Calculated properties

According to ωB97M-V//ωB97X-D3(BJ), the gas-phase dissociative ionization e⁻ + tBuNH2 → NHtBu⁺ (rearranged) + H + 2 e⁻ (parent molecule: tert-butylamine) has a thermochemical threshold energy at 0 K of 9.17 eV. According to r²SCAN-D4//ωB97X-D3(BJ), the ionizing collision of an electron with a free SeF4 molecule producing SeF3 + F⁺ + 2e (remark: not checked against measurements) has a thermochemical threshold energy at 0 K of 21.39 eV. At the CCSD(T)//ωB97X-D3(BJ) level, the gas-phase dissociative ionization e⁻ + PbOF → PbO + F⁺ + 2 e⁻ (remark: not checked against measurements) shows a thermochemical threshold energy at 0 K of 19.91 eV. At the CCSD(T)//ωB97X-D3(BJ) level, the gas-phase DEA reaction e⁻ + ScBr → Sc + Br⁻ (remark: not checked against measurements; a ground state's spin is unsure) shows a thermochemical threshold energy at 0 K of 0.43 eV.